Computed values

Formula, Space group, Method, Electron DOS effective mass [m0], CB effective density of states at 300 K [cm^-3], Energy of the next conduction band above the lowest one [eV], mh* [m0], Density of states effective mass of holes [m0], VB effective density of states at 300 K [cm^-3]
trigonal Al2La6S14Si, "P3, #143", r2SCAN meta-GGA, 1.6, 4.9e+19, 0.38, 0.94, 1.2, 3.4e+19